Calculated properties

Crystal & Symmetry & System & Functional & Result \\
\hline
orthorhombic Zn7P10 & Fdd2 & point defect Si_P, Wyckoff site 16b, x = 0.05, y = 0.37, z = 0.6 & r²SCAN with HSE06 band edges & number of unpaired spins in charge state +1 0.00; number of unpaired spins in charge state 0 1; number of unpaired spins in charge state -1 0.00 \\
rhombohedral LiNbO2 (lithium niobite) & R3m & (01-111) surface plane, terminated by O over Li, from the bulk band edges & HSE06 & valence band maximum below the vacuum level 3.6 eV \\